Formula & Space group & Functional & CIELAB lightness L* & a* value & CIELAB b* (+ yellow, − blue) & C* value in CIELAB color space \\
\hline
Mn$_6$Mg$_4$RbO$_{15}$ & Im-3m, #229 & r²SCAN+U & 38 & 0.00 & -14 & 14 \\
Cr2P & P-62m & r²SCAN & 74 & -3 & 0.00 & 3 \\
Pt$_2$Sc$_3$La & Pmc2$_1$, #26 & r²SCAN & 77 & 0.00 & 10 & 10 \\
Mo$_3$Zr$_2$Si$_4$ & P2$_1$/c, #14 & r²SCAN & 76 & 2 & 5 & 5 \\
La2AuAs & Cmcm & r²SCAN+rVV10 & 65 & -4 & -1 & 5 \\
MgRh6GeAs3 & P-6m2 & r²SCAN & 75 & 3 & -1 & 3 \\
BiRhBaAs & P4/nmm, #129 & r²SCAN+rVV10 & 73 & 8 & 8 & 11 \\
Ti3TaAl2C2 & P3m1 & r²SCAN & 71 & 3 & -4 & 5 \\